Simulation summary

With MACE-MPA-0 (machine-learned potential), we obtain for L12 MgAg3 [Pm-3m] (+0.5% biaxial strain in the (001) plane) an E$_{strained}$ − E$_{unstrained}$ of 0.154 meV atom⁻¹ and a direction-averaged in-plane stress σ$_{ip}$ (positive for tension) of 0.267 GPa. With MACE-MPA-0 (machine-learned potential), we obtain for Ta$_{2}$Al$_{3}$C$_{4}$ [#194] (-2% biaxial strain in the (11-20) plane) an E$_{strained}$ − E$_{unstrained}$ of 11.72 meV atom⁻¹ and a direction-averaged in-plane stress σ$_{ip}$ (positive for tension) of -8.467 GPa. With MACE-MPA-0 (machine-learned potential), we obtain for HfSi$_{2}$N$_{4}$ [#160] (-3% biaxial strain in the (11-20) plane) an E$_{strained}$ − E$_{unstrained}$ of 15.90 meV atom⁻¹ and a direction-averaged in-plane stress σ$_{ip}$ (positive for tension) of -8.121 GPa. With r²SCAN, we obtain for Y$_{2}$Re$_{4}$SiGeC$_{2}$ [#38] (-3.6% biaxial strain in the (001) plane) an E$_{strained}$ − E$_{unstrained}$ of 43.95 meV atom⁻¹ and a direction-averaged in-plane stress σ$_{ip}$ (positive for tension) of -12.45 GPa. With PET-OMAD-S+D3(BJ) (machine-learned potential), we obtain for Sn4S5Se3 [Cm] (-1.5% uniaxial strain along [010]) an E$_{strained}$ − E$_{unstrained}$ of 1.592 meV atom⁻¹ and a uniaxial tensile stress (negative in compression) of -1.567 GPa. With MACE-MPA-0 (machine-learned potential), we obtain for willemite-II Si$_{3}$N$_{4}$ (-3% uniaxial strain along [001]) an E$_{strained}$ − E$_{unstrained}$ of 6.877 meV atom⁻¹ and a uniaxial tensile stress (negative in compression) of -7.430 GPa. With LDA, we obtain for Y$_{2}$ScAlO$_{6}$ [#187] (-0.5% biaxial strain in the (0001) plane) an E$_{strained}$ − E$_{unstrained}$ of 0.540 meV atom⁻¹ and a direction-averaged in-plane stress σ$_{ip}$ (positive for tension) of -1.446 GPa. Calculations on ordered Ge$_{0.5}$Si$_{0.5}$O$_{2}$ [#65] (+2.25% shear strain between [001] and [100]) with PBE yield an E$_{strained}$ − E$_{unstrained}$ of 2.900 meV atom⁻¹ and a shearing stress (τ) of 4.622 GPa. With PET-OMat-S (machine-learned potential), we obtain for wurtzite CuCl [#186] (+1.5% biaxial strain in the (0001) plane) an E$_{strained}$ − E$_{unstrained}$ of 1.657 meV atom⁻¹ and a direction-averaged in-plane stress σ$_{ip}$ (positive for tension) of 0.967 GPa. Calculations on cubic Mn3Ga [Fm-3m] (-1% biaxial strain in the (001) plane) with SevenNet-l3i5 (machine-learned potential) (remark: not the ground state) yield an E$_{strained}$ − E$_{unstrained}$ of 0.496 meV atom⁻¹ and a direction-averaged in-plane stress σ$_{ip}$ (positive for tension) of -0.639 GPa. Calculations on ordered In$_{0.5}$Ga$_{0.5}$P [#156] (-4.5% biaxial strain in the (0001) plane, other dimensions held) with MACE-MPA-0+D3(BJ) (machine-learned potential) yield an E$_{strained}$ − E$_{unstrained}$ of 55.76 meV atom⁻¹ and a direction-averaged in-plane stress σ$_{ip}$ (positive for tension) of -9.312 GPa. Calculations on ordered Sn$_{0.5}$Ge$_{0.5}$Te [#31] (-2.25% biaxial strain in the (010) plane) with rVV10 yield an E$_{strained}$ − E$_{unstrained}$ of 7.797 meV atom⁻¹ and a direction-averaged in-plane stress σ$_{ip}$ (positive for tension) of -1.740 GPa. With GFN1-xTB (tight binding), we obtain for SnSi4C5 [I-4m2] (+1.5% biaxial strain in the (001) plane, other dimensions held) an E$_{strained}$ − E$_{unstrained}$ of 7.392 meV atom⁻¹ and a direction-averaged in-plane stress σ$_{ip}$ (positive for tension) of 6.539 GPa. With r²SCAN, we obtain for MgZrO3 [Cm] (-1.2% biaxial strain in the (001) plane) an E$_{strained}$ − E$_{unstrained}$ of 3.328 meV atom⁻¹ and a direction-averaged in-plane stress σ$_{ip}$ (positive for tension) of -3.542 GPa. With PET-OMat-S (machine-learned potential), we obtain for HfFe6Ga6 [Immm] (+3% biaxial strain in the (001) plane) an E$_{strained}$ − E$_{unstrained}$ of 18.95 meV atom⁻¹ and a direction-averaged in-plane stress σ$_{ip}$ (positive for tension) of 6.947 GPa. Calculations on ScZrVMn [#47] (+4.5% shear strain between [100] and [010]) with SevenNet-l3i5 (machine-learned potential) (remark: not the ground state) yield an E$_{strained}$ − E$_{unstrained}$ of 2.333 meV atom⁻¹ and a shearing stress (τ) of 0.957 GPa. Calculations on ordered Ta$_{0.5}$Nb$_{0.5}$Ru [#123] (-3.6% biaxial strain in the (001) plane) with PET-OMat-S (machine-learned potential) yield an E$_{strained}$ − E$_{unstrained}$ of 41.66 meV atom⁻¹ and a direction-averaged in-plane stress σ$_{ip}$ (positive for tension) of -11.75 GPa. Calculations on SnGe$_{2}$N$_{4}$ [#160] (+2.4% biaxial strain in the (0001) plane) with PBE yield an E$_{strained}$ − E$_{unstrained}$ of 16.97 meV atom⁻¹ and a direction-averaged in-plane stress σ$_{ip}$ (positive for tension) of 9.802 GPa. Calculations on In$_{7}$NP$_{6}$ [#44] (+1.2% shear strain between [010] and [001]) with PET-MAD-S 1.6+D3(BJ) (machine-learned potential) yield an E$_{strained}$ − E$_{unstrained}$ of 0.575 meV atom⁻¹ and a shearing stress (τ) of 0.604 GPa. Calculations on rhombohedral perovskite CsGeCl$_{3}$ (+0.75% biaxial strain in the (0001) plane) with PBE yield an E$_{strained}$ − E$_{unstrained}$ of 0.086 meV atom⁻¹ and a direction-averaged in-plane stress σ$_{ip}$ (positive for tension) of 0.112 GPa. Calculations on wurtzite GaAs (+1.5% biaxial strain in the (0001) plane, other dimensions held) with PBEsol yield an E$_{strained}$ − E$_{unstrained}$ of 5.409 meV atom⁻¹ and a direction-averaged in-plane stress σ$_{ip}$ (positive for tension) of 2.472 GPa. Calculations on Mg$_{2}$ZnO$_{3}$ [#139] (+3% shear strain between [001] and [110]) with MACE-MPA-0 (machine-learned potential) yield an E$_{strained}$ − E$_{unstrained}$ of 3.149 meV atom⁻¹ and a shearing stress (τ) of 3.416 GPa. Calculations on TiOHCl [Pmm2] (-0.8% biaxial strain in the (001) plane) with LDA (remark: doubtful) yield an E$_{strained}$ − E$_{unstrained}$ of 1.168 meV atom⁻¹ and a direction-averaged in-plane stress σ$_{ip}$ (positive for tension) of -2.143 GPa. With PET-MAD-S 1.6 (machine-learned potential), we obtain for HfNb2CN2 [Imm2] (+2.4% uniaxial strain along [010], other dimensions held) an E$_{strained}$ − E$_{unstrained}$ of 10.55 meV atom⁻¹ and a uniaxial tensile stress (negative in compression) of 11.93 GPa.